Q: What does r2SCAN+rVV10 give for Ga(NH3)3F3 (space group P21/c)?
A: The volume per atom is 7.6 Å3/atom.

Task: estimate the r2SCAN result for orthorhombic Ag2CdGeS4 (space group No. 33).
Answer: volume per atom 23.1 Å3/atom

Q: What does r2SCAN give for a neutral N vacancy in Hf8C4N (space group R-3m)?
A: The net moment change per monovacancy (ΔM_vac) is 0.00 Bohr magnetons.

Task: estimate the r2SCAN+rVV10 result for cubic Li2MgTl (space group No. 225).
Answer: computed bandgap 0.00 eV

Q: What does B3LYP give for cubic BaSrBiInO6 (space group No. 216)?
A: The volume per atom is 15.2 Å3/atom.

Task: estimate the r2SCAN result for the (010) surface of Zr3Bi2Te (space group Cmcm).
Answer: WF 3.93 eV

Q: What does r2SCAN+rVV10 give for ε-AuSn2 (remark: with most of the surface rearranged)?
A: The elongation of the Wulff polyhedron is 1.05, the Wulff shape flatness is 1.12, the largest {hkl} Wulff area fraction is 20 %, the weighted surface energy γ̄ (Wulff shape) is 0.849 J/m^2, the formation energy at a particle size of 5 nm is 0.053 eV/atom and the Wadell sphericity of the Wulff polyhedron is 0.96.

Q: What does a hydrogen-like model (on r2SCAN's band mass) give for an aluminum interstitial in β-Ga2O3 (remark: a hydrogen-like estimate)?
A: The donor level below the CBM (DD-RSH-CAM) is 0.03 eV.